## HfO2 (amorphous), one Ne atom, most favorable site in one cell, center to nearest glass atom 2.29 Å before insertion, shortest contact after insertion 2.43 Å for Ne–O
PBE0-D3(BJ) on r2SCAN+rVV10 geometries results
remark: not checked against measurements; a learned potential made the glass
E(host + dissolved gas) − E(host) − E(free gas): 0.48 eV

## Ag_i in amorphous Ta4N, seeded in the largest open-volume sites and relaxed, site-averaged
RPBE on r2SCAN geometries results
remark: not checked against measurements; a learned potential made the glass
solution energy referenced to bulk Ag: 1.07 eV

## Ni in Fm-3m, interstitial F, ferromagnetic, most stable site, F next to 4 Ni, F taken from HF with release of H2
RPBE results
remark: not checked against measurements
solution energy E_sol excluding zero-point energy: 4.36 eV
dissolution energy including zero-point vibrational energy: 4.33 eV

## Ir_i in amorphous Ta75Si25, seeded in the largest open-volume sites and relaxed, site-averaged
PBEsol on r2SCAN geometries results
remark: not checked against measurements; a learned potential made the glass
solution energy referenced to bulk Ir: -0.11 eV

## an extra Ga atom in organosilicate glass (SiCOH) with two methyl groups to three Si, charge +2, Fermi level at mid-gap, mean over cells' lowest sites
PBEsol on r2SCAN geometries results
remark: not checked against measurements; the glass is a bond-switching model
solution energy referenced to bulk Ga: 4.70 eV
solution energy relative to an isolated Ga atom: 1.63 eV

## FSG (SiOF) with 7 at.% F (modeled as Si36F8O68), one NH3 molecule, most favorable site in one cell, center to nearest glass atom 2.16 Å before insertion, shortest contact after insertion 2.01 Å for H–F
r2SCAN+rVV10 results
remark: not checked against measurements; the glass is a bond-switching model
E(host + dissolved gas) − E(host) − E(free gas): -0.47 eV
vibrational zero-point contribution to the solution energy E_sol: 0.16 eV

## an extra Na atom in hydrogenated amorphous carbon (a-C:H) with 36% H, charge 0, mean over cells' lowest sites
r²SCAN results
remark: not checked against measurements; the glass is a bond-switching model; charge or spin leaves the guest in some cells
solution energy referenced to bulk Na: 0.43 eV
solution energy relative to an isolated Na atom: -0.65 eV

## In_i in amorphous Si4O5N2, total charge +3, E_F halfway between the band edges, sample mean over cells with the metal at each cell's lowest-energy site
r2SCAN+rVV10 on r2SCAN geometries results
remark: not checked against measurements; a learned potential made the glass
solution energy referenced to bulk In: 5.62 eV
solution energy relative to an isolated In atom: 2.97 eV

## NiAl (nickel monoaluminide) in Pm-3m, #221, lithium dopant on an aluminum site (Li_{Al})
RPBE on r2SCAN geometries results
remark: not checked against measurements
solution energy of Li relative to bulk Li and bulk Al: 0.92 eV

## interstitially incorporated Ga in H-containing amorphous SiBCN (8% H), total charge +1, E_F halfway between the band edges, sample mean over cells with the metal at each cell's lowest-energy site
PBEsol on r2SCAN geometries results
remark: not checked against measurements; the glass is a bond-switching model; the guest binds to a flaw of the glass in some cells; the glass settled further in some cells
solution energy referenced to bulk Ga: 0.16 eV
solution energy relative to an isolated Ga atom: -2.90 eV

## W (tungsten) in Im-3m, #229, S bound to a monovacancy, vacancy creation plus S insertion from a S2 gas reservoir, S–W coordination number 9
r2SCAN+rVV10 on rescaled r2SCAN geometries results
remark: not checked against measurements
solution energy E_sol excluding zero-point energy: 1.88 eV
E_sol incl. r2SCAN ZPE: 1.89 eV

## Ga_i in amorphous TaN, seeded in the largest open-volume sites and relaxed, site-averaged
RPBE on r2SCAN geometries results
remark: not checked against measurements; a learned potential made the glass; the glass settled further at some sites
solution energy referenced to bulk Ga: 1.42 eV

## TiTaN2 in I41/amd, #141, nickel dopant on a nitrogen site (Ni_{N}), atomically ordered alloy
r²SCAN results
remark: not checked against measurements
heat of solution of nickel (references: bulk Ni, N2): 4.48 eV

## Rh_i in amorphous SiO2, total charge +2, E_F halfway between the band edges, sample mean over cells with the metal at each cell's lowest-energy site
r²SCAN results
remark: not checked against measurements; a learned potential made the glass
solution energy referenced to bulk Rh: 6.13 eV
solution energy relative to an isolated Rh atom: 0.72 eV

## IrAl in Pm-3m, #221, chlorine interstitial (Cl_{i}), ground-state configuration, Cl adjacent to 2 Al and 2 Ir, for HCl reacting to give dissolved Cl and free H2
r2SCAN+rVV10 on rescaled r2SCAN geometries results
remark: not checked against measurements; the real crystal is probably full of vacancies, unlike this ideal one; the small cell strains the interstitial, raising its energy
solution energy E_sol excluding zero-point energy: 9.39 eV
E_sol incl. r2SCAN ZPE: 9.42 eV

## a-SiOCN (11 at.% H, Si40O40N18C10H14 supercell), one CO2 molecule, most favorable site in one cell, center to nearest glass atom 3.1 Å before insertion, shortest contact after insertion 2.70 Å for O–H
r2SCAN+rVV10 results
remark: not checked against measurements; the glass is a bond-switching model; for the intact gas, which may also react with the glass
E(host + dissolved gas) − E(host) − E(free gas): -0.61 eV
vibrational zero-point contribution to the solution energy E_sol: 0.02 eV